Simulation summary

α-cristobalite SiO2(101) with 4.9 NH2 per nm², reaction N-H* + Hf(MeCp)2Me(OMe) → N-Hf(MeCp)2Me* + MeOH (Hf(MeCp)2Me(OMe) = methoxo(methyl)bis(methylcyclopentadienyl)hafnium), 1.63 nm² cell, gas at 10 Pa by transition-state theory on ωB97M-V//r2SCAN+rVV10 (remark: r2SCAN+rVV10 missed its lab check on sticking probabilities; the slab has a lower form; the surface is metastable, as it has a lower form) -> base-10 logarithm of the per-site net rate in s⁻¹ at 150 °C, assuming no competing reactions -7.4, base-10 logarithm of the per-site net rate in s⁻¹ at 250 °C, assuming no competing reactions -6.9, base-10 logarithm of the per-site net rate in s⁻¹ at 350 °C, assuming no competing reactions -6.6, base-10 logarithm of the per-site net rate in s⁻¹ at 450 °C, assuming no competing reactions -6.3
W (110), bare, tetrakis(dimethylamido)hafnium adsorbed on a full inhibitor layer of CF3C2H4SH (bound by CF3C2H4SH → C3H4SF3* + ½ H2; 6.1 per nm²), less one molecule per cell,, 1.48 nm² supercell by optB88-vdW//r2SCAN+rVV10 (remark: not checked against measurements; the reference layer relaxed to a lower form) -> non-dissociative adsorption energy (negative if bound) -0.83 eV
Ru (0001), bare, reaction C2H5S2* → C2H4 + HS* + S* at a full inhibitor layer of 1,2-ethanedithiol (bound by ethanedithiol → C2H5S2* + ½ H2; 3.2 per nm²), 1.57 nm² supercell by r2SCAN+rVV10 (remark: this method missed its lab check on layers' densities and losses) -> Ea 0.27 eV
Cu (111), bare, reaction Mo(PhEt)2 → Mo(PhEt)* + PhEt* (Mo(PhEt)2 = bis(ethylbenzene)molybdenum), 1.48 nm² supercell by RPBE//r2SCAN+rVV10 (remark: r2SCAN+rVV10 missed its lab check on barriers; crowded by its periodic images; the adsorbed molecule is an ion; the path was followed in a higher electronic state; the saddle covers only part of the step) -> activation energy from the adsorbed state 2.40 eV